DFT results

crystal & space group & system & measured & theory & calculated minimum direct band gap [eV] \\
\hline
GeS & - & sheet & - & DFT-PBEsol & 1.343 \\
tetragonal CdO4Sn3 & #99 & - & - & rVV10 & 1.263 \\
MgO & F-43m & - & MgO (rock-salt, Fm-3m): band gap = 7.8 eV (approximate) & hybrid DFT (HSE06) & 5.222 \\
CsRbMgSe2 & P-4m2 & - & - & HSE06@PBE & 2.650 \\